Computed values

At the PBEsol+U level, the (10-10) surface of K2MnGeF6 (R-3) (5.2 Å film) shows a maximum site-projected spin moment of 4.661 μ_B.
At the HSE06 level, a slab model of the (11-20) surface of VCrRbCl6 (approx. thickness 9 Å, I instead of the outermost Cl) shows a maximum site-projected spin moment of 3.563 μ_B.